Calculated properties

| Crystal | Space group | Method | Result |
|---|---|---|---|
| NbPd₂Pt | No. 139 | r²SCAN | imaginary part of the interband dielectric function at 0.5 eV 18; imaginary part of the interband dielectric function at 0.75 eV 16; imaginary part of the interband dielectric function at 1 eV 20; imaginary part of the interband dielectric function at 1.25 eV 21; imaginary part of the interband dielectric function at 1.5 eV 25; imaginary part of the interband dielectric function at 2 eV 29 |
| Ca₈Mg₂Ir | No. 12 | r²SCAN | imaginary part of the interband dielectric function at 3 eV 4.0; imaginary part of the interband dielectric function at 5 eV 2.9 |
| MgRh₃B | No. 38 | r²SCAN | imaginary part of the interband dielectric function at 0.5 eV 91; imaginary part of the interband dielectric function at 0.75 eV 50; imaginary part of the interband dielectric function at 1 eV 34; imaginary part of the interband dielectric function at 1.25 eV 22; imaginary part of the interband dielectric function at 1.5 eV 17; imaginary part of the interband dielectric function at 2 eV 16 |
| Sc6PdP2S3 | C2/m | r²SCAN | imaginary part of the interband dielectric function at 3 eV 7.4; imaginary part of the interband dielectric function at 5 eV 8.6 |
| Hf₂Ag₃In₂ | No. 12 | r²SCAN | imaginary part of the interband dielectric function at 3 eV 15; imaginary part of the interband dielectric function at 5 eV 7.9 |
| ε-Yb₂S₃ | - | r²SCAN | imaginary part of the interband dielectric function at 3 eV 0.31; imaginary part of the interband dielectric function at 5 eV 6.1 |
| GdCuSi | No. 194 | r²SCAN | imaginary part of the interband dielectric function at 0.5 eV 25; imaginary part of the interband dielectric function at 0.75 eV 26; imaginary part of the interband dielectric function at 1 eV 26; imaginary part of the interband dielectric function at 1.25 eV 39; imaginary part of the interband dielectric function at 1.5 eV 27; imaginary part of the interband dielectric function at 2 eV 9.0 |
| Cu₃InS₄ | No. 31 | r²SCAN | imaginary part of the interband dielectric function at 0.5 eV 26; imaginary part of the interband dielectric function at 0.75 eV 22; imaginary part of the interband dielectric function at 1 eV 11; imaginary part of the interband dielectric function at 1.25 eV 3.8; imaginary part of the interband dielectric function at 1.5 eV 1.5; imaginary part of the interband dielectric function at 2 eV 0.64 |
| La₃YAu₄ | No. 123 | r²SCAN | imaginary part of the interband dielectric function at 0.5 eV 48; imaginary part of the interband dielectric function at 0.75 eV 36; imaginary part of the interband dielectric function at 1 eV 27; imaginary part of the interband dielectric function at 1.25 eV 20; imaginary part of the interband dielectric function at 1.5 eV 13; imaginary part of the interband dielectric function at 2 eV 15 |
| V₄MnRu | No. 123 | r²SCAN | imaginary part of the interband dielectric function at 3 eV 29; imaginary part of the interband dielectric function at 5 eV 10 |
| LaMgGeH | No. 129 | r²SCAN | imaginary part of the interband dielectric function at 0.5 eV 2.6; imaginary part of the interband dielectric function at 0.75 eV 7.6; imaginary part of the interband dielectric function at 1 eV 15; imaginary part of the interband dielectric function at 1.25 eV 20; imaginary part of the interband dielectric function at 1.5 eV 18; imaginary part of the interband dielectric function at 2 eV 23 |
| Y₅GeAs₄ | No. 87 | r²SCAN | imaginary part of the interband dielectric function at 0.5 eV 22; imaginary part of the interband dielectric function at 0.75 eV 15; imaginary part of the interband dielectric function at 1 eV 14; imaginary part of the interband dielectric function at 1.25 eV 13; imaginary part of the interband dielectric function at 1.5 eV 11; imaginary part of the interband dielectric function at 2 eV 7.8 |